First-principles data

Formula; System; Functional; Result
gaseous SiHEt; name: ethylhydridosilicon; ωB97M-V//ωB97X-D3(BJ); "Si 3p character of the vertically ionized orbital 53 %; Si 3s character of the vertically ionized orbital 22 %; C 2p character of the vertically ionized orbital 11 %; H 1s character of the vertically ionized orbital 10 %; root-mean-square radius of the orbital emptied on vertical ionisation 1.7 angstrom"
gaseous Nb(SiH3)F4; name: tetrafluoro(silyl)niobium; ωB97M-V//ωB97X-D3(BJ); "Si 3p character of the vertically ionized orbital 41 %; Nb 4d character of the vertically ionized orbital 29 %; H 1s character of the vertically ionized orbital 9 %; F 2p character of the vertically ionized orbital 9 %; Nb 5s character of the vertically ionized orbital 5 %; weight of the vertical-ionisation hole orbital outside the span of the occupied free-atom shells 6 %"